Computed values

BiCaS2Br [C2/m, No. 12], (100) facet, 13.2 Å thick layer
functional: HSE12s
ionization potential (IP): 6.16 eV

tellurium(VI) oxide (TeO3) [R-3c, No. 167], Te-site Pd (Pd_Te), 1 of 8 replaced
functional: PBEsol+DMFT
largest paramagnetic-state d-shell local moment at long times: 0.237 μ_B
largest equal-time local magnetic moment of any d shell: 1.257 μ_B

ZnPd2V [P4/mmm, No. 123], (110) facet, 7.7 Å thick layer
functional: MS-B86bl
remark: doubtful: it includes the strain energy of another functional's geometry
surface energy σ: 1.81 J/m2

AgSc3CdMg [I4/mmm, No. 139]
functional: PBEsol
bulk modulus K: 71 GPa

RhRb3H6 [Fm-3m, No. 225]
functional: PBEsol
E_form: -0.35 eV per atom

Ga6InN7 [R3, No. 146], N-site C (C_N) (site 1 of 3), 1 of 14 replaced
functional: r2SCAN
length of lattice vector a: 8.608 Å
lattice parameter c: 7.901 Å
mean dopant-site bond length (CN = 4): 2.025 Å
volume change per atom: 0.904 %

M'-yttrium orthotantalate [P2/c, No. 13], Ta-site Ru (Ru_Ta), 1 of 4 replaced
functional: PBEsol
remark: doubtful: differences from other cells or methods may come from unequal k-meshes, smearings or other settings
max. atomic spin moment m_s: 1.526 μ_B

PdAu3 [P63/mmc], Li substituting for Pd, 1 in 6
functional: HSE06
remark: doubtful
substitution energy E_sub: -1.07 eV

USb [Fm-3m]
functional: LDA
magnetic moment per atom: 1.24 μB/atom

KSmPdO3 [C2/m], (100) surface, 6.3 Å film
functional: MACE-MPA-0+D3(BJ) (machine-learned potential)
surface energy σ: 0.86 J/m2

IrTaSr [P4/nmm, No. 129], (100) facet, 11.3 Å thick layer
functional: PBEsol
work function: 3.26 eV

Ga2In2P3As [P1, No. 1]
functional: HSE06
computed largest energy gap near the Fermi level: 1.241 eV
computed energy of the lowest unoccupied state relative to the highest occupied state: 1.241 eV

Mg2Cd3S3Se2 [Imm2], N substituting for S (site 2 of 3), 1 in 9
functional: r2SCAN
length of lattice vector a: 4.137 Å
unit-cell edge length b: 4.130 Å
lattice parameter c: 28.98 Å
mean dopant-site bond length (CN = 4): 2.108 Å
volume change per atom: -3.224 %

AlTi4SiN2 [P-6m2, No. 187], (11-20) facet, 7.4 Å thick layer
functional: HSE06
remark: doubtful: it includes the strain energy of another functional's geometry
surface energy σ: 2.30 J/m2

LiNbO3-type zinc tin trioxide, O-site C (C_O), 1 of 24 replaced
functional: r2SCAN
net spin magnetic moment per cell: 2 μ_B
max. atomic spin moment m_s: 1.081 μ_B

BiAuO2 [P21/m, No. 11]
functional: r2SCAN+D3(BJ)
computed direct band gap: 1.852 eV

Bi4PdRh [P4/mmm, No. 123]
functional: PBEsol
volume per atom: 24.9 Å^3/atom

Ti5B6 [Cmmm, No. 65], Ti-site Zr (Zr_Ti) (site 3 of 3), 1 of 20 replaced
functional: r2SCAN
length of lattice vector a: 3.048 Å
unit-cell edge length b: 22.35 Å
lattice parameter c: 3.280 Å
mean dopant-site bond length (CN = 7): 2.446 Å
volume change per atom: 1.454 %

Al2In5P4Sb3 [Cm, No. 8], neutral Al interstitial (Al_i), calculated in a cell of 42 atoms
functional: HSE06
computed energy of the lowest unoccupied state relative to the highest occupied state: 0.000 eV

In4PtMg [I4/mcm, No. 140]
functional: r2SCAN
average DOS within approximately ±0.4 eV of the Fermi level: 0.364 states/eV per atom

GaInMg2Ba [I4mm, No. 107], neutral Ba-on-Mg antisite defect (Ba_Mg), calculated in a cell of 25 atoms
functional: MS-PBEl
average DOS within approximately ±0.4 eV of the Fermi level: 0.517 states/eV per atom

PdRhLaSbAs [P4/nmm, No. 129], (100) facet, 4.5 Å thick layer
functional: HSE06
remark: doubtful: it includes the strain energy of another functional's geometry
surface energy σ: 0.98 J/m2

Ni2La2GeSi [P-6m2, No. 187], neutral Ni vacancy (V_Ni) (next to 3 Ge), calculated in a cell of 24 atoms
functional: r2SCAN
average DOS within approximately ±0.4 eV of the Fermi level: 0.829 states/eV per atom

Sn3Si6C [Imm2, No. 44]
functional: PBEsol
volume per atom: 21.5 Å^3/atom

BiNa2Rb [Fm-3m, No. 225]
functional: r2SCAN
computed band-gap energy: 0.52 eV

SrCuTeF [P4/nmm], Sb substituting for Te, 1 in 8
functional: r2SCAN
length of lattice vector a: 4.228 Å
lattice parameter c: 9.276 Å
mean dopant-site bond length (CN = 4): 2.569 Å
volume change per atom: 0.215 %

InPtY2 [P4/mmm, No. 123], (110) facet, 5.0 Å thick layer
functional: r2SCAN+SOC
average DOS within approximately ±0.2 eV of the Fermi level: 0.824 states/eV per atom

NbScGe, thin (001)-oriented layer, roughly 7 angstroms thick, using the ordered phase's crystallographic axes, outermost scandium atoms replaced by arsenic
functional: HISS+SOC
average DOS within approximately ±0.2 eV of the Fermi level: 0.219 states/eV per atom

ScPt2In, (110) film, about 9 Å thick
functional: HSE06
remark: doubtful
work function: 4.12 eV

PbK2SeTe [P21/m, No. 11], (010) facet, 13.5 Å thick layer
functional: HSEsol
E_vac − E_CBM: 2.53 eV

Ti4MgN5 [Immm, No. 71], (010) facet, 4.2 Å thick layer
functional: r2SCAN+rVV10
computed band-gap energy: 0.00 eV

LaScCuNi3 [P3m1]
functional: vdW-DF-cx
computed band-gap energy: 0.00 eV